Calculated properties

r2SCAN on HSE06 geometries gives a defect pair of nitrogen replacing oxygen and tin replacing gallium in beta-gallium(III) oxide (charge: +1 e, spin: 1/2, sites: Ga (CN 6, avg. Ga–O 2.00 Å) and O (CN 3, avg. O–Ga 1.87 Å), point group: ~Cs) a total net spin on gallium atoms of -0.01 electrons, a total net spin on nitrogen atoms of 0.86 electrons, a total net spin on oxygen atoms of 0.16 electrons and a total net spin on tin atoms of 0.00 electrons.